First-principles data

Task: estimate the r2SCAN+rVV10 result for a surface Al atom (bonded to 3 O, and to C of the adsorbate; 0.5 Å above the adsorbate-free surface's top heavy atom) beside reacted ZrCp(NMe2)3 (split into C6H18N3Zr (on Al and O) and C5H5 (on Al)) on pristine α-Al$_{2}$O$_{3}$(0001) (coverage 0.73 per nm²) (remark: other products may be lower).
Answer: shortest Al-O bond distance 1.74 angstrom, longest Al–O bond 1.77 angstrom and distance from surface Al to the bonded C atom of the adsorbate 2.05 angstrom

Task: estimate the r2SCAN+rVV10 result for an Al atom (bonded to 3 O) of gaseous triisopropoxoaluminium (Al(OiPr)3) (isolated molecule).
Answer: shortest Al-O bond distance 1.68 angstrom and longest Al–O bond 1.69 angstrom